Calculated properties

the (201) olivine-type BeAl₂O₄ surface was studied in r²SCAN, where its surface formation energy equals 2.04 J m-2.

Measurements on InP (F-43m) find a surface energy of 0.86 J/m² (single crystal, (110) face, indentation bend fracture). Within r²SCAN, the (213̄0) wurtzite InP surface (P6₃mc, #186) is found to have a surface formation energy of 0.65 J m-2.

Within r²SCAN, the (11-21) surface of Sc6O (P-31m) is found to have a surface formation energy of 1.27 J m-2.

Within r²SCAN, the (001) MnCr₂S₄ surface (C2/m, #12) is found to have a surface formation energy of 0.50 J m-2.

the (211) AgMg₂InTe₄ surface (I4̄2m, #121) was studied in r2SCAN+rVV10, where its surface formation energy equals 0.53 J m-2.

the (011̄2) Nb₈Fe surface (R3̄, #148) was studied in r2SCAN+rVV10, where its surface formation energy equals 2.77 J m-2.

The (100) surface of YBO3 (Cmcm) was studied in r²SCAN, where its surface formation energy equals 0.81 J m-2.

the (101̄1) LiCaPb surface (P6̄m2, #187) was studied in r²SCAN, where its surface formation energy equals 0.72 J m-2.

Within r2SCAN+rVV10, the (112) GdZnSi₃ surface (I4mm, #107) is found to have a surface formation energy of 0.88 J m-2.

the (631) Nb₈Ru surface (I4/mmm, #139) was studied in r²SCAN, where its surface formation energy equals 2.67 J m-2.

The (110) surface of NbOsB (Pbam) was studied in r²SCAN, where its surface formation energy equals 3.28 J m-2.

Within r²SCAN, the (001) SrNdAlO₄ surface (I4mm, #107) (remark: may be polar) is found to have a surface formation energy of 1.18 J m-2.

the (112) ThPd₅Ag₂ surface (I4/mmm, #139) was studied in r2SCAN+rVV10, where its surface formation energy equals 1.70 J m-2.

the (0001) BaCa₂MgSi₂O₈ surface (P3̄, #147) was studied in r2SCAN+rVV10, where its surface formation energy equals 1.26 J m-2.

Within r2SCAN+U, the (100) V₂SiO₄ surface (Fd3̄m, #227) (remark: may be polar) is found to have a surface formation energy of 1.73 J m-2.

the (0001) In₃Te₂Se₂ surface (R3̄m, #166) was studied in r2SCAN+rVV10, where its surface formation energy equals 0.15 J m-2.

Within r2SCAN+rVV10, the (103) KBaAg₂Te₄ surface (I4mm, #107) is found to have a surface formation energy of 0.50 J m-2.

Within r²SCAN, the (101̄1) Ti₃RhC₂ surface (P6₃/mmc, #194) is found to have a surface formation energy of 2.30 J m-2.

Within r²SCAN, the (100) surface of CaGe(PO4)2 (C2/c) is found to have a surface formation energy of 0.87 J m-2.

Within r²SCAN, the (010) HfZr₇ surface (Immm, #71) is found to have a surface formation energy of 1.77 J m-2.

Within r²SCAN, the (101̄3) LaSeF surface (P6₃/mmc, #194) is found to have a surface formation energy of 0.76 J m-2.

the (001) BaPbCl₂F₂ surface (P4mm, #99) was studied in r2SCAN+rVV10, where its surface formation energy equals 0.32 J m-2.

Within r²SCAN, the (10-14) surface of Sc2TlP (R-3m) is found to have a surface formation energy of 0.83 J m-2.

Within r2SCAN+U, the (010) SrLaMnSbO₆ surface (Pc, #7) is found to have a surface formation energy of 1.24 J m-2.

Within r2SCAN+rVV10, the (021) Zr₃Ag₄Zn₂ surface (Cccm, #66) is found to have a surface formation energy of 1.86 J m-2.

Within r²SCAN, the (111) surface of Nb3Sb (Pm-3n) is found to have a surface formation energy of 2.16 J m-2.

the (103) CaIr₂GaSi surface (P4/nmm, #129) was studied in r²SCAN, where its surface formation energy equals 1.57 J m-2.

Within r2SCAN+rVV10, the (12-32) surface of Tl3AsSe3 (R3m) is found to have a surface formation energy of 0.34 J m-2.

Within r²SCAN, the (103) Li₃ZnAl₂ surface (I4₁/amd, #141) is found to have a surface formation energy of 0.89 J m-2.

Within r²SCAN, the (201) BaMnAsF surface (P4/nmm, #129) is found to have a surface formation energy of 0.83 J m-2.

Within r²SCAN, the (022̄1) YO surface (R3̄m, #166) is found to have a surface formation energy of 1.07 J m-2.

Within r²SCAN, the (021) C49 HfSi₂ surface (Cmcm, #63) is found to have a surface formation energy of 1.40 J m-2.